Calculated properties

HSE06 predicts that Ag2 Ba1 P2 Sr1 (P-3m1, trigonal) has an electronic permittivity of 9.83, a refractive index of 3.14, a birefringence of 0.503, a reflectance below the gap of 0.267 and an electronic polarisability of 26.0 Å³ per formula unit.